Computed values

C11b-MoSi2 (103)[010] STGB with interstitial F, one solute atom per 0.99 nm² by RPBE (remark: not checked against measurements) => segregation energy of the most favorable segregation site, with respect to an interstitial site in bulk MoSi2 (negative for binding) -1.56 eV
interstitial C at the coincidence interface of tetragonal MoSi2(110) with N-terminated TiN(111), one solute atom per 0.71 nm², matched at 4:9 surface cells, rotated by 0.1°, TiN strained by 0.9% and 0.6% by RPBE (remark: not checked against measurements; an idealized interface, with no sites tried inside the TiN) => segregation energy of the most favorable segregation site, with respect to an interstitial site in bulk MoSi2 (negative for binding) -3.17 eV